Within PBEsol, the (10-10) Mg3Y3PdCu2 surface (P-62m) (6.4 Å slab) is found to have a surface energy of 1.26 J/m².

Within r2SCAN+D4, Li replacing Si (site 2 of 2) in kyanite (Al2SiO5) (site fraction 1/8) (remark: doubtful: the cell isn't fully relaxed) is found to have a substitution energy of 10.18 eV.

Within PBEsol, the (010) surface of TlNi3O6 (C2/m) (16.9 Å film) is found to have a D(E) averaged from about 0.2 eV below to about 0.2 eV above EF of 0.504 states/eV per atom, a spin polarization near the Fermi level of -30.43 % and a highest spin moment of any atom of 0.570 μB.

Within TASK, the (11-20) Mg2SeTe surface (R-3m) (10.0 Å slab) is found to have a valence band maximum below the vacuum level of 4.74 eV.

Within TM, Sc replacing Au in α-TiAu (site fraction 1/16) is found to have a D(E) averaged from about 0.4 eV below to about 0.4 eV above EF of 0.724 states/eV per atom.

A neutral S vacancy in PbCd2STe2 (P3m1) (24-atom cell, chemical potentials of the pure elements) was studied in vdW-DF3-opt2 (remark: doubtful: it includes the strain energy of another functional's geometry), where its defect formation energy equals 1.77 eV.

Within mBEEF, V substituting for W in WRuB4 (P-6m2) (1 in 4) is found to have a D(E) averaged from about 0.4 eV below to about 0.4 eV above EF of 0.324 states/eV per atom.

the (100) Co5NiAl6 surface (P2/m) (18.0 Å slab) was studied in r2SCAN+rVV10 (remark: doubtful: it includes the strain energy of another functional's geometry), where its surface energy equals 2.50 J/m².

the (11-20) Cd4ZnSSe4 surface (R3m) (8.4 Å slab) was studied in r2SCAN, where its electron affinity equals 4.13 eV.

Within PBEsol, a neutral B interstitial in PdAuIn4 (P4/mmm) (24-atom cell, from the pure elements) is found to have a defect formation energy of 2.73 eV.

Within LDA, the (110) TiCu2Ga surface (Fm-3m) (4.2 Å slab) is found to have a work function φ of 4.64 eV.

Within PBEsol, a neutral Sc vacancy in LiScTl2F6 (Fm-3m) (40-atom supercell) is found to have a total spin magnetic moment of the cell of 1 μB and a highest spin moment of any atom of 0.223 μB.

A neutral Al vacancy (next to 12 Ti) in Ti8Al3 (C2/m) (33-atom cell, Al-rich) was studied in MACE-MPA-0 (machine-learned potential), where its defect formation energy equals 3.26 eV.

Ag replacing Zn (site 2 of 3) in wadsleyite-type Zn2SiO4 (site fraction 1/8) was studied in PBEsol, where its substitution energy equals 3.69 eV.

Within PBEsol, Re replacing W (next to 1 V and 7 W) in V2W7 (P-3m1) (site fraction 1/28) is found to have a D(E) averaged from about 0.4 eV below to about 0.4 eV above EF of 0.435 states/eV per atom.

Ag5Cu4 (I4/mmm) was studied in r2SCAN+SOC (remark: doubtful: it includes the strain energy of another functional's geometry), where its enthalpy of formation equals 0.05 eV per atom.

Within HSE06, Sn2Si3C2Ge3 (C2) is found to have a computed widest gap in the density of states around EF of 0.548 eV and a computed energy of the lowest unoccupied state relative to the highest occupied state of 0.548 eV.

Within r2SCAN+rVV10+SOC, the (11-20) SrCuBi surface (P-6m2) (9.1 Å slab) is found to have a valence band maximum below the vacuum level of 3.39 eV.

Cd5S2Se2Te (Cm) was studied in r2SCAN, where its average electron effective mass equals 0.11 m_0.

Mg replacing In in InBi (P4/nmm) (site fraction 1/16) was studied in HISS (remark: doubtful), where its D(E) averaged from about 0.4 eV below to about 0.4 eV above EF equals 0.267 states/eV per atom.

Within HSE06, a slab model of the (110) surface of RhCu4Al5 (approximately 9 Å thick, {310} in cubic notation, with nickel replacing the outermost copper) is found to have a work function φ of 4.30 eV.

Ti replacing Hf in HfZrCr4 (F-43m) (site fraction 1/4) was studied in r2SCAN, where its lattice parameter a equals 7.054 angstrom, its average distance from the dopant site to its 16 nearest neighbors equals 2.941 angstrom and its relative change in mean atomic volume equals -1.128 %.

Within PET-MAD-S 1.6 (machine-learned potential), a neutral K vacancy (6-fold site) in K2SnSeTe (P-1) (30-atom cell, chemical potentials of the pure elements) is found to have a defect formation energy of 2.20 eV.

the (110) IrGaGe2 surface (Cmcm) (10.7 Å slab) was studied in MACE-MPA-0 (machine-learned potential), where its surface energy equals 1.10 J/m².